DFT results

Within HSE06, Al substituting for Hf in a stack of a-HfO2 and a-SiO2 between TiN(001) electrodes, with 1.7 extra O per nm² (9.3 Å from the electrode's outer plane at interface 1 (with the amorphous HfO2) and 2.9 Å from the boundary between the oxides, in the amorphous HfO2, at a site bonded to 7 O, 8.6×10¹³ per cm²) (remark: one site in one model; the charge is unsure) is found to have a defect charge state q at the Fermi level of the electrode of -1 e.
an O vacancy in a stack of monoclinic HfO2(010) between TiN(001) electrodes with 7.5 more O per nm² (7.1 Å from the electrode's outer plane at interface 1, in the monoclinic HfO2, at a site bonded to 4 Hf, 9.4×10¹³ per cm²) was studied in HSE06 (remark: one site in one model; only metastable here; another charge is nearly as low), where its defect charge state q at the Fermi level of the electrode equals 2 e, its number of electrons the electrode gains from the defect, from Bader analysis equals 0.74 and its smallest Hf-Hf separation across the vacancy equals 3.68 Å.
Within r2SCAN, substitutional N at the O site in an amorphous Al2O3 stack between TiN(001) electrodes with 5.2 extra O/nm² (3-fold Al-coordinated site in a-Al2O3, 5.3 Å from the electrode's outermost plane at interface 1, 8.6×10¹³ cm⁻²) (remark: one site in one model; the defect moves or rebonds away from this site) is found to have a defect charge state q at the Fermi level of the electrode of 2 e, a number of electrons the electrode gains from the defect, from Bader analysis of 0.72, a Bader charge on N of -0.83 e and a length of the shortest bond formed by the N atom, with O of 1.370 Å.